| Formula | Symmetry | Theory | Result |
|---|---|---|---|
| Ba3CdU2S9 | P-3m1 | r2SCAN+rVV10 | DOS effective mass m_d* of the conduction band 3.0 m_0; conduction band effective density of states N_c at 300 K 1.3e+20 per cm³; E(next same-spin CB) − E(lowest CB) 0.21 eV; hole density-of-states effective mass 29 m_0; effective density of states in the valence band at 300 K 3.9e+21 per cm³; energy offset ΔE to the next same-spin valence band 0.17 eV |
| ZrPN3 | C2/c | r2SCAN meta-GGA | DOS effective mass m_d* of the conduction band 1.7 m_0; conduction band effective density of states N_c at 300 K 5.5e+19 per cm³; energy difference between the first and second conduction bands 0.22 eV; effective mass of holes 1.4 m_0; hole density-of-states effective mass 1.7 m_0; effective density of states in the valence band at 300 K 5.6e+19 per cm³ |
| Na2HPO4 | P2_1 | r2SCAN meta-GGA | DOS effective mass m_d* of the conduction band 0.51 m_0; conduction band effective density of states N_c at 300 K 9e+18 per cm³; energy difference between the first and second conduction bands 2.94 eV; effective mass of holes 14 m_0; hole density-of-states effective mass 17 m_0; effective density of states in the valence band at 300 K 1.7e+21 per cm³ |
| NaBiCo2F8 | Cmmm | r2SCAN+U | DOS effective mass m_d* of the conduction band 18 m_0; conduction band effective density of states N_c at 300 K 1.9e+21 per cm³; E(next same-spin CB) − E(lowest CB) 0.09 eV; hole density-of-states effective mass 32 m_0; effective density of states in the valence band at 300 K 4.5e+21 per cm³; energy offset ΔE to the next same-spin valence band 0.11 eV |
| Mg3Te4O11 | P-1 | r2SCAN meta-GGA | DOS effective mass m_d* of the conduction band 1.7 m_0; conduction band effective density of states N_c at 300 K 5.8e+19 per cm³; energy difference between the first and second conduction bands 0.49 eV; effective mass of holes 5.8 m_0; hole density-of-states effective mass 6.6 m_0; effective density of states in the valence band at 300 K 4.2e+20 per cm³ |
| C14H18Cl2N2O2Ti | Cc | r2SCAN+rVV10 | DOS effective mass m_d* of the conduction band 11 m_0; conduction band effective density of states N_c at 300 K 8.9e+20 per cm³; energy difference between the first and second conduction bands 0.00 eV; effective mass of holes 10 m_0; hole density-of-states effective mass 7.3 m_0; effective density of states in the valence band at 300 K 4.9e+20 per cm³ |
| K2CaCdSb2 | P-4m2 | r2SCAN+rVV10 | DOS effective mass m_d* of the conduction band 0.15 m_0; conduction band effective density of states N_c at 300 K 1.5e+18 per cm³; energy difference between the first and second conduction bands 0.79 eV; effective mass of holes 0.85 m_0; hole density-of-states effective mass 5.0 m_0; effective density of states in the valence band at 300 K 2.8e+20 per cm³ |
| LuAlO3 | Imma | r2SCAN meta-GGA | DOS effective mass m_d* of the conduction band 0.72 m_0; conduction band effective density of states N_c at 300 K 1.5e+19 per cm³; energy difference between the first and second conduction bands 1.30 eV; effective mass of holes 1.9 m_0; hole density-of-states effective mass 3.4 m_0; effective density of states in the valence band at 300 K 1.6e+20 per cm³ |